Simulation summary

scalar-relativistic LDA gives an isolated pair of neutral V and Sb atoms (lowest electronic state found, spin-unrestricted) (remark: unlike r2SCAN's) a net unpaired electron count at an internuclear distance of 1.2 Å of 2, a net unpaired electron count at an internuclear distance of 1.3 Å of 2 and a net unpaired electron count at an internuclear distance of 1.4 Å of 2.